Calculated properties

Task: estimate the HSE06-D3//r2SCAN+rVV10 result for NH$_2$ on fluorinated tetragonal (anatase) TiO$_2$(001) with terminal F at 4.7 nm⁻² (molecular adsorption, coverage 0.78 nm⁻²) (remark: not checked against measurements; the real surface's reconstruction is left out).
Answer: binding energy to the surface (negative if bound) -0.87 eV

Q: What does transition-state theory on r2SCAN+rVV10 give for the reaction Si-H* + GeBr4 → Si-GeBr3* + HBr (ligand exchange on a hydrogen-ended surface) on H-terminated Si(100)-(2×1) with one H per dimer atom (calculated in a cell of 1.18 square nanometers) (remark: not checked against measurements)?
A: The log10 of the pseudo-first-order rate constant (s⁻¹) for reaction of a free site with the gas at 1 Torr and 100 °C is -14.6, the log10 of the pseudo-first-order rate constant (s⁻¹) for reaction of a free site with the gas at 1 Torr and 200 °C is -11.1, the log10 of the pseudo-first-order rate constant (s⁻¹) for reaction of a free site with the gas at 1 Torr and 300 °C is -8.9, the log10 of the pseudo-first-order rate constant (s⁻¹) for reaction of a free site with the gas at 1 Torr and 400 °C is -7.2, the log10 of the rate constant (s⁻¹) for reaction from the adsorbed state at 100 °C is -7.0 and the log10 of the rate constant (s⁻¹) for reaction from the adsorbed state at 200 °C is -2.7.